Co3Ga2Ge (Cmmm, #65); r²SCAN; density: 9.20 g/cc; E_compound − E_competing phases: 56 meV/atom; E_coh: 4.06 eV per atom; density of states at the Fermi energy: 0.34 per eV per atom
RuRh4(01-15) (R-3m, #166); r²SCAN; specific surface energy: 2.33 J/m²
Co10Ge3O16 (R-3m, #166); r2SCAN+U; maximum on-site magnetic moment: 2.62 Bohr magnetons; μ_0M_s: 0.47 T; FM stabilisation energy against the most favourable competing order: -37 meV per magnetic atom
CaMg2Au (Cmcm, #63), neutral Mg-site vacancy; r²SCAN; change in total supercell magnetisation on introducing a vacancy: 0.00 Bohr magnetons
rutile germanium dioxide(100) (P42/mnm, #136); the study of adsorption in HSE06+D4 (starting from r2SCAN's structures); E_ads of CO (HSE06+D4): -0.43 eV
monoclinic Nb6C5(131) (C2/m, #12); BEEF-vdW, on RPBE's structures; ΔE_ads of H* (DFT, BEEF-vdW): -0.50 eV
BaPd3Cu2 (P6/mmm, #191); GGA-PBEsol; computed band gap: 0.00 eV
Sc2Zn3Si(011) (Pmc21, #26); RPBE; nitrogen adsorption energy calculated with the RPBE functional: -1.41 eV
CsTlF4 (Pbcm); HSE; computed minimum direct band gap: 4.68 eV
wurtzite indium antimonide (P63mc, #186); derived from HSE06, and from the study of doping limits (r2SCAN+rVV10, against HSE06's band edges); width of the Fermi-level window between the doping limits: 1.84 eV
Ti2Ni3Be (P63/mmc), vacancy: Ti; r2SCAN, with the LDA for the positron, unrelaxed; V_Ti positron lifetime: 195 ps
Tm4PtGe3 (Pmm2, #25); r²SCAN; cell volume per atom: 21.6 A^3/atom
Fe5Ni2 (I4/mmm), (105) surface; r²SCAN; specific surface energy: 2.42 J/m²
W3MoSe8 (P-6m2); optB86b-vdW; heat of formation: -0.58 eV per atom
Tl2Cu2SnS4 (Ibam, #72); r2SCAN+rVV10; elongation of the Wulff shape: 1.02; flatness of the equilibrium crystal shape: 1.15; relative area of the most exposed facet family in the Wulff construction: 23 %; weighted surface energy of the Wulff shape: 0.376 J/m²; formation energy at a particle size of 5 nm: -0.346 eV per atom; degree of sphericity of the equilibrium crystal habit: 0.93
SrAu2In2(013) (Pnma, #62); r²SCAN; specific surface energy: 0.71 J/m²
Bi4GeS7 (P-3m1, #164); G0W0 with spin-orbit coupling; computed band gap: 0.72 eV
CsBiO2 (C2/c); r2SCAN, at 0 K, by one route; spontaneous polarisation: 0 μC/cm²
Zr2Pd(321) (I4/mcm, #140); r2SCAN+rVV10; specific surface energy: 2.06 J/m²
Gd12Al20O47S (P1, #1); r²SCAN; density: 5.91 g/cc; E_compound − E_competing phases: 35 meV/atom; E_coh: 6.66 eV per atom
MgHfBi (I4/mmm, #139); r²SCAN; density: 9.43 g/cc; E_compound − E_competing phases: 34 meV/atom; E_coh: 3.73 eV per atom; density of states at the Fermi energy: 0.43 per eV per atom
Zr32C31 (Pm-3m, #221), no spin; r²SCAN; heat of formation: -1.00 eV per atom
tetratin triphosphide (R-3m, #166); GGA-PBEsol; net spin moment: 0.00 μ_B/atom
Pt2Te3(0001) (R-3m, #166); r2SCAN+D4; vacuum work function: 4.62 eV